DFT results

formula  space group  functional  result
hexagonal Y3Mg3PdSi2  P-62m  DFT (r2SCAN)  permittivity at 633 nm (ε1) 5.9; permittivity at 633 nm (ε2) 20
tetragonal CsAuI3 perovskite  I4/mmm  r²SCAN+rVV10  electrons per atom (filled shells, Cs 5p) 6.0; band centre from the valence band top (filled shells, Cs 5p) -7.84 eV; electrons per atom (filled shells, Au 5d) 9.5; band centre from the valence band top (filled shells, Au 5d) -3.68 eV; electrons per atom (filled shells, I 5p) 5.4; band centre from the valence band top (filled shells, I 5p) -1.85 eV